When monoclinic AlO4Ta (space group C2/m, no. 12) (shear strain of +3% between the [010] and [001] directions) is calculated with SevenNet-l3i5+D3(BJ) (machine-learned potential), the E_strain is 2.153 meV atom⁻¹ and the shear stress σ_s is 1.932 GPa.
When trigonal Cd3Se2Te (space group P3m1, no. 156) (under biaxial strain of +3% in the (0001) plane, other dimensions fixed) is calculated with MACE-MPA-0+D3(BJ) (machine-learned potential), the E_strain is 15.90 meV atom⁻¹ and the mean in-plane stress (negative in compression) is 2.573 GPa.